First-principles data

DFT (r2SCAN) gives CsZnAs (space group P-6m2, #187) (remark: doubtful) a mh* (harmonic average over directions) of 0.183 m_0.
DFT (PBEsol) predicts that the (100) surface of BaZn2AsSb (space group P4/nmm, #129) (7.3 Å film) has an E_vac − EF of 3.71 eV.
r²SCAN+D3(BJ)-ATM predicts that La4Ir3Cu (space group Pmm2, #25) has a N(E) within ~0.4 eV of EF of 0.538 states/eV per atom.
SOGGA gives Si replacing B (site 2 of 2) in copper tetraborate (space group Cmcm, #63) (1 in 16) a total spin moment ms of the cell of 2.999 μB and a largest single-site spin moment (m_max) of 0.544 μB.
DFT (PBEsol) gives CsNpAgS3 (space group Cmcm, #63) a N(E) within ~0.4 eV of EF of 0.996 states/eV per atom, an electron spin polarization in an energy window around EF of 100 % and a largest single-site spin moment (m_max) of 2.976 μB.
DFT (r2SCAN) predicts that MgHf2In3 (space group Cmmm, #65) has a N(E) within ~0.4 eV of EF of 0.345 states/eV per atom.
DFT-LDA gives a neutral Te vacancy (site 1 of 4) in CdZn3Te4 (space group R3m, #160) (32-atom cell, from the pure elements) (remark: doubtful: it includes the strain energy of another functional's geometry) an E_f of 3.21 eV.
MACE-MPA-0 (machine-learned potential) predicts that Cr6FeCoB4 (space group Amm2, #38) has an arithmetic mean of the Voigt and Reuss shear moduli of 151.6 GPa, an E_VRH of 370.8 GPa, a largest normal-mode wavenumber at the simulation cell's Brillouin-zone center of 515.1 cm⁻¹, a Cr3FeB2–Cr3CoB2 mixing energy (Fmm2 endmembers as reference) of 0.543 meV per atom, a Poisson's ratio νH in the Hill approximation of 0.223 and a longitudinal wave velocity of the polycrystalline aggregate of 7.731 km s⁻¹.
hybrid DFT (HSE06) predicts that the (100) surface of ZrFe4Si2 (space group P4_2/mnm, #136) (3.4 Å film) has a net magnetization of 1.40 Bohr magnetons per atom.
DFT (r2SCAN) predicts that BaSrMg5Ag5 (space group Pmmm, #47) has a calculated density of 5.097 g cm⁻³, a mean distance to the closest neighbouring atom of 2.961 angstrom, a length of lattice vector a of 4.647 angstrom, a unit-cell parameter b of 6.032 angstrom, a c lattice constant of 10.29 angstrom and an average distance from Sr to its 18 nearest neighbors of 3.678 angstrom.
hybrid DFT (HSE06) predicts that a neutral Ag-on-Sc antisite defect (next to 7 Ag, 1 Ir and 6 Sc) in Sc6IrAg5 (space group Immm, #71) (24-atom cell) has a N(E) within ~0.4 eV of EF of 0.531 states/eV per atom.
r²SCAN+rVV10 gives Sb substituting for Ge (site 1 of 2) in Al2Ge2O7 (space group P21/m) (1 in 8) a ΔE_sub of 2.71 eV.
hybrid DFT (HSE06) gives C replacing P in Ti2PBi (space group P6_3/mmc, #194) (1 in 8) a N(E) within ~0.4 eV of EF of 0.417 states/eV per atom.
r²SCAN+SOC gives As replacing Sn (site 4 of 6) in AuCuInSn3 (space group P3m1, #156) (1 in 18) (remark: doubtful: it includes the strain energy of another functional's geometry) a ΔE_sub of 0.05 eV.
PET-OMat-S (machine-learned potential) predicts that a neutral Al vacancy (site 2 of 4) in TiTaPt2Al4 (space group Pmm2, #25) (32-atom cell, from the pure elements) has an E_f of 2.24 eV.
DFT (PBEsol) predicts that MgCu2SiSe4 (space group I-42m) (remark: without LO-TO splitting) has a highest-frequency Γ mode without LO–TO splitting of 404 cm⁻¹.